Simulation summary

compound	symmetry	case	method	frequency of the lowest Γ-point optical mode (negative values denote imaginary frequencies) [1/cm]
rhombohedral ordered Ga0.75Al0.25N	R3m	-0.8% [11-20] uniaxial strain	PET-OMat-S (machine-learned potential)	104.7